DFT results

* ordered TaSi0.5Ge0.5 (Pmmm): PET-OMat-S (machine-learned potential) (remark: without LO-TO splitting) top zone-centre optical mode 334 cm^-1